SOGGA run on antimony sulfide, neutral S-site vacancy (site 2 of 3) in a sheet, 30-atom cell, S-rich growth conditions (remark: doubtful: it includes the strain energy of another functional's geometry) finished: ΔEf = 1.0 eV
PBEsol run on Ga5N4As (R3m), neutral O interstitial defect, pure-element reservoirs, 30-atom supercell (remark: doubtful: a reported test of magnetic order or of stability may not show what is said of it) finished: ΔEf = -2.0 eV
HSE06 run on Cd3STe2 (P3m1), neutral Cd-site vacancy (site 6 of 6), pure-element reservoirs, 48-atom supercell (remark: doubtful: it includes the strain energy of another functional's geometry) finished: ΔEf = 3.8 eV
WC run on InGa7P2As6 (Cmm2), neutral In on the Ga site (site 1 of 5), pure-element reservoirs, 32-atom supercell (remark: doubtful: it includes the strain energy of another functional's geometry) finished: ΔEf = 0.4 eV
SevenNet-l3i5 (machine-learned potential) run on InGaAl4As6 (P3m1), neutral As-on-Ga antisite, 48-atom cell, from the pure elements finished: ΔEf = 1.1 eV
WC run on BaSrSi (F-43m), neutral Ba-site vacancy, pure-element reservoirs, 24-atom supercell (remark: doubtful: it includes the strain energy of another functional's geometry) finished: ΔEf = 2.2 eV
LDA run on Fe3H4O2F8 (C2/m), neutral O-site vacancy, pure-element reservoirs, 34-atom supercell (remark: not the ground state; doubtful: it includes the strain energy of another functional's geometry) finished: ΔEf = 4.4 eV
HSE06 run on PdNi5Se8 (I-4m2), neutral Ni vacancy (6-fold site), 28-atom cell, from the pure elements (remark: doubtful: it includes the strain energy of another functional's geometry) finished: ΔEf = 2.5 eV
r²SCAN run on La5Cu4P4O4Cl2 (I4/mmm), neutral Cl on the Cu site, pure-element reservoirs, 38-atom supercell (remark: doubtful: the cell, or its vacuum, may be too small for this result) finished: ΔEf = 0.7 eV
rev-vdW-DF2 run on Sr5Pd2Sn (Fmmm), neutral Sn self-interstitial, pure-element reservoirs, 32-atom supercell (remark: doubtful: it includes the strain energy of another functional's geometry) finished: ΔEf = 0.0 eV
r²SCAN run on Na4AgI5 (R-3m), neutral Na vacancy (site 2 of 2), 30-atom cell, from the pure elements finished: ΔEf = 3.5 eV
LDA run on Ti2GaC (R-3m), neutral C self-interstitial, pure-element reservoirs, 64-atom supercell (remark: doubtful: it includes the strain energy of another functional's geometry) finished: ΔEf = 1.3 eV
PBEsol run on PtPd5Ag4 (P4/mmm), neutral O interstitial defect, pure-element reservoirs, 40-atom supercell finished: ΔEf = 1.3 eV
vdW-DF2 run on In4Al2As5Sb (P3m1), neutral Sb interstitial, 36-atom cell, from the pure elements (remark: doubtful: it includes the strain energy of another functional's geometry) finished: ΔEf = 2.7 eV
r²SCAN run on La2Ir4Sn3Sb (P-4m2), neutral O interstitial defect, pure-element reservoirs, 30-atom supercell finished: ΔEf = -2.2 eV
MACE-MPA-0 (machine-learned potential) run on Mg3La4 (Cmmm), neutral La-site vacancy (14-fold site), 28-atom cell, Mg-rich growth conditions finished: ΔEf = 1.3 eV
PBEsol run on BaCo2Ga9 (P6/mmm), neutral Ga-site vacancy (10-fold site), pure-element reservoirs, 24-atom supercell finished: ΔEf = 1.4 eV
LDA run on Cd3Hg3SeTe5 (P1), neutral Cd vacancy (site 3 of 3), 24-atom cell, from the pure elements (remark: doubtful: it includes the strain energy of another functional's geometry) finished: ΔEf = 2.7 eV
r2SCAN+rVV10 run on Sr4As2Te (I41/amd), neutral Te-on-As antisite, 28-atom cell, from the pure elements finished: ΔEf = -0.2 eV
SevenNet-l3i5 (machine-learned potential) run on Li6AsSb (P-6m2), neutral F interstitial defect, pure-element reservoirs, 24-atom supercell finished: ΔEf = -4.1 eV
PET-OMat-S (machine-learned potential) run on Hf2CuZn6 (P-3m1), neutral Zn on the Hf site, pure-element reservoirs, 27-atom supercell finished: ΔEf = 1.0 eV
PBEsol run on Ag8SeTe3 (P1), neutral Ag-site vacancy (next to 3 Ag, 1 Se and 3 Te), pure-element reservoirs, 24-atom supercell finished: ΔEf = 0.3 eV
r2SCAN-L run on Nb14RuPt (Cmmm), neutral Pt on the Nb site (site 2 of 6), pure-element reservoirs, 32-atom supercell (remark: doubtful: it includes the strain energy of another functional's geometry) finished: ΔEf = -1.5 eV
HSE06 run on Na5InS4 (P21/m), neutral S interstitial, 40-atom cell, from the pure elements (remark: doubtful: it includes the strain energy of another functional's geometry) finished: ΔEf = 0.7 eV